CuMnSb (space group #119)
functional: DFT (PBE)
total magnetic moment per atom: 0.00 Bohr magnetons per atom